| compound | case | theory | remark | result |
|---|---|---|---|---|
| amorphous In-Ga-Zn oxide (In:Ga:Zn = 5:1:6) | metal with a share of the trapped electrons at an O vacancy (charge 0) | HSE06 ΔSCF on r²SCAN geometries | not checked against measurements; a learned potential made the glass; some sites may ionize in a larger cell; some sites include a lasting rearrangement of the glass | core-level Zn 2p binding-energy shift (relative to its element's mean in the defect-free film, lowest of 9 sites where that is Zn) -0.31 eV; core-level Zn 2p binding-energy shift (relative to its element's mean in the defect-free film, highest of 9 sites where that is Zn) 0.54 eV; scatter (1σ) of the core-level Zn 2p binding-energy shift (over 9 sites where that is Zn) 0.29 eV |
| interstitial O defect in the near-interface region of an amorphous HfO2/monolayer MoS2 stack | a-HfO2 side, 3.7 Å from interface 2, nearest neighbors 1 Hf and 1 O (q = +1), 3 Hf (q = -2) | HSE06+D3(BJ) | one site in one model; its depth differs with its charge | net spin moment (charge state -2) 0.00 μB; length of the O atom's shortest bond, to Hf (charge state -2) 1.984 Å; intrinsic atomic orbital (IAO) charge of the O atom (charge state -2) -0.75 e |
| the aqueous conversion of [TaO(HPO4)(OH)3(H2O)]²⁻ (distorted octahedral, singlet, ligand bound by 1 phosphoryl O, protonated at phosphoryl O) to [TaO(HPO4)(OH)3]²⁻ (octahedral, singlet, ligand bound by 2 phosphoryl O, protonated at phosphoryl O) | balanced by liquid water; ligand, in any protonation state: phosphate | r²SCAN-D4/SMD//B3LYP-D4 with no outer waters | not checked against measurements | standard Gibbs energy change at 25 °C 12.1 kJ/mol |
| SiHCl2F + HF → SiCl2F2 + H2 (gas-phase protonolysis) | - | PW6B95-D3(BJ)//ωB97X-D3(BJ) | the same calculation in ωB97M-V missed its lab check on activation energies | activation enthalpy at 298 K (from separated reactants, singlet path) 128.3 kJ/mol |
| baddeleyite (zirconia) | nearest-neighbor F_O–Si_Zr pair, q = +1, 3-coordinate O site, point group C1 | RPBE at r²SCAN's lattice | - | mean distance from Si to 3 O neighbours (for the defect's Si) 1.758 Å; mean distance from F to 2 Zr neighbours (for the defect's F) 2.216 Å |
| bare bixbyite Y2O3(111) | reacted MoF6 (split into F5Mo (on O and Y) and F (on Y)), coverage 0.52 per nm² | r²SCAN on r²SCAN+rVV10 geometries | other products may be lower | shift of the vacuum level by the adsorbate (relative to the adsorbate-free surface) 0.50 eV |
| Au substituting for Ni in amorphous Ni55W45 | sample mean, one value per site | DFT (r2SCAN) | not checked against measurements; a learned potential made the glass | substitution energy (against bulk Au and bulk Ni) 1.16 eV |
| bare θ-TaN(0001), Ta termination | ordered monolayer of the carboxylic acid C19H38O2 (R-COOH → RCOO* + ½ H2, R = octadecyl), packing density 3.84 molecules/nm², 2 per supercell | r²SCAN+rVV10 on rev-vdW-DF2 geometries | not checked against measurements; the uncoated surface has a lower, rebuilt form; a carboxylate has bent over, and binds through its carbon too; a packing with broken molecules is lower, so the layer may not last | reaction energy per molecule (from the uncoated surface and the gas, negative if favourable) -4.96 eV |